DFT results

crystal	symmetry	system	method	remark	result	experiment
(100)-oriented CaPt2O4 surface	#131	outermost layer a half-occupied layer of Ca, subsurface PtO4	r2SCAN	-	work function 4.0 eV	-
alpha-Sr2CrO4	I4/mmm	(001) surface, ending in O over Sr, from the bulk band edges	r²SCAN+U	-	ionization potential 3.2 eV	-
(001)-oriented Cr5B3 surface	#140	outermost layer B, subsurface 2 Cr	r2SCAN	-	work function 5.4 eV	Cr5B3 (I4/mcm): work function 2.72 eV (thermionic emission)
AgZn2GaS4	I-42m	(101) surface, ending in half a plane of Ag over S	r2SCAN	-	surface energy 0.6 J/m²	-
Li4GeO4	Cmcm	(111) surface, ending in Li over O and 2 Li, from the bulk band edges	r2SCAN	-	ionization potential 5.2 eV	-
Ti5Si3 (pentatitanium trisilicide)	#140	(110) slab, outermost layer a half-occupied layer of Si, subsurface Ti4Si2	r2SCAN	-	work function 4.3 eV	Ti5Si3 (P63/mcm): work function 3.71 eV
Al2O3 (aluminum oxide)	#60	point defect S_O, Wyckoff position 8d at (0.15, 0.39, 0.4)	r²SCAN with HSE06 band edges	further charges may be stable	unpaired electrons (charge +4) 0.00; unpaired electrons (charge +2) 0.00; unpaired electrons (charge +1) 1; unpaired electrons (charge 0) 0.00	-
Ti2MnFe	Fm-3m	(100) surface, ending in 2 Ti over MnFe and, on the other side, ending in MnFe over 2 Ti	r2SCAN	-	mean surface energy 1.94 J/m²; mean tensile surface stress averaged over directions 1.8 N/m	-
SrSnO3 (strontium stannate)	#74	point defect Li_Sr	DD-RSH-CAM	The perfect crystal gains by a distortion that a defect or a carrier set off in another calculation, so it is probably unstable at 0 K, and these numbers are for the undistorted form	emission width at 300 K (electron capture at charge 0) 0.70 eV	-
(111)-oriented beta-yttrium pyrosilicate surface	-	outermost layer O, subsurface YO, from the bulk band edges	r2SCAN	-	ionization potential 6.6 eV	-
Bi2(SO4)(TeO3)2	#15	point defect H_i, in the growth limit that most favours this defect	r²SCAN with HSE06 band edges	-	formation energy with Fermi level at valence band top (charge +1) -2.08 eV; formation energy with Fermi level at valence band top (charge 0) 1.60 eV; formation energy with Fermi level at valence band top (charge -1) 4.56 eV	-
Sr3Ga4O9	#2	point defect Ga_Sr, crystallographic site 2i, (x, y, z) = (0.31, 0.21, 0.46)	DD-RSH-CAM	-	transition level above valence band (+1/-1) 5.34 eV; transition level below conduction band (+1/-1) 1.42 eV	-
(10-1)-oriented monoclinic double perovskite strontium yttrium niobate surface	-	outermost layer O, subsurface O and O	r2SCAN	-	filled surface states above valence top 0.45 eV; tensile surface stress averaged over directions 1.6 N/m	-
CsCl-type cesium bromide	-	point defect V_Br (q = 0), q=0, unpaired electrons: 1	HSE06	this method missed its lab check	formation energy (against half a free Br2 molecule) 4.28 eV	-
SrFe3O(PO4)3	#11	-	r²SCAN+U	-	energy above hull 0.0 meV/atom; density 3.74 g/cm³	-
Cu2CdGeSe4	Pmn21	Mg on Cu's site, in the growth that favours it most	r²SCAN with HSE06 band edges	-	formation energy with Fermi level in mid gap 0.41 eV	-
2H-WSe2	P63/mmc	W on Se's site	HSE06	-	zero phonon line (electron capture at charge +1) 0.86 eV; relaxation energy (electron capture at charge +1) 0.09 eV; mean phonon energy (electron capture at charge +1) 19 meV; lower bound on the Huang Rhys factor (electron capture at charge +1) 4.7; classical barrier to nonradiative capture (electron capture at charge +1) 1.64 eV; emission peak if radiative (electron capture at charge +1) 0.77 eV	-
(103)-oriented BaCu2As2 surface	#139	outermost layer Cu, subsurface As	r2SCAN	-	surface energy 0.5 J/m²	-
Sc2Rh5ZnB2	P4/mbm	dilute Cu solute	r2SCAN	it replaces Sc; with a chemical potential of -2.9 eV for the replaced atom	heat of solution from its element -0.38 eV	-
L12 FePd3	#221	point defect V_Fe (q = 0), iron-rich environment	r2SCAN	-	formation energy 1.6 eV	-
(100)-oriented NbMo7 surface	#123	outermost layer NbMo3, subsurface 4 Mo	r2SCAN	-	work function 4.5 eV	-
(100)-oriented Cu2CdSiTe2S2 surface	#5	outermost layer a half-occupied layer of Cu, subsurface Te, from the bulk band edges	r2SCAN	-	electron affinity 3.7 eV	-
α-quartz silica	-	interstitial Ga (Ga_i) diffusion, q=+3	r2SCAN	this method missed its lab check	migration barrier (along [0 0 1]) 0.11 eV	-
BiAuCl6	P-1	(101) surface, ending in Cl (out of 4 Cl) over Cl, Cl, 3 Cl (out of 4 Cl) and Cl	r²SCAN+rVV10	-	outer atoms move out from slab middle (Cl) 0.21 Å	-